Calculated properties

formula	system	functional	remark	QCC C_Q for Zn-67 [MHz]	EFG asymmetry parameter η
amorphous InGaZnO4 generated with a cooling rate of 270 K/ps	Zn atom (with a share of the trapped electrons; neighbours O at 1.95, 1.97 and 2.01 Å; nearest metal Ga at 2.56 Å; 1.66 Å from the defect) at an O vacancy (charge 0; the missing O was bonded to 1 In, 1 Ga and 2 Zn; nearest metals Zn at 1.7 Å, Zn at 1.7 Å, Ga at 1.7 Å, In at 2.4 Å and In at 3.4 Å)	LAK on r2SCAN geometries	such values missed their lab check; a learned potential made the glass; includes a lasting rearrangement of the glass	-9.3	0.58